First-principles data

At the PET-OMat-S (machine-learned potential) level, AlGa3N6Y2 (P1) shows a vt (polycrystal) of 3.562 km/s and a Debye temperature ΘD from the average sound velocity of 500.5 K.
At the PBEsol level, Zr2CN (P4/mmm) shows a vt (polycrystal) of 5.107 km/s and a Debye temperature ΘD from the average sound velocity of 728.7 K.
According to MACE-MPA-0 (machine-learned potential), B4LiNa7O10 (P1) has a vt (polycrystal) of 2.758 km/s and a Debye temperature ΘD from the average sound velocity of 405.7 K.
According to Stillinger-Weber (force field), Cd6S2SeTe3 (P31m) has a vt (polycrystal) of 2.137 km/s and a Debye temperature ΘD from the average sound velocity of 228.9 K.